Computed values

With LDA, we obtain for K3H3BrCl2I3 [P1] (remark: doubtful: it includes the strain energy of another functional's geometry) an energy of formation of -1.18 eV/atom.
Calculations on TiNb2CoIr2Al6 [Cmmm] with SCAN (remark: doubtful: it includes the strain energy of another functional's geometry) yield an energy of formation of -0.74 eV/atom.
Calculations on the In-Ga-Bi compound In3Ga2Bi2 [C2/m] with GGA-PBEsol yield an energy of formation of 0.07 eV/atom.
Calculations on the Ti-Ta-Cr compound TiTaCr4 [F-43m] with MACE-MPA-0 (machine-learned potential) yield an energy of formation of -0.12 eV/atom.
With LDA, we obtain for calcium ruthenium nitride (Ca4RuN4) [P-1] (remark: doubtful: it includes the strain energy of another functional's geometry) an energy of formation of -0.96 eV/atom.
Calculations on Li2BaSbP [I4mm] with GGA-PBEsol yield an energy of formation of -0.81 eV/atom.
With MACE-MPA-0 (machine-learned potential), we obtain for yttrium niobium oxide (YNbO4) [Cmmm] an energy of formation of -3.14 eV/atom.
With r2SCAN+rVV10, we obtain for silver indium zirconium selenide (AgInZrSe3) [P21/m] an energy of formation of -0.90 eV/atom.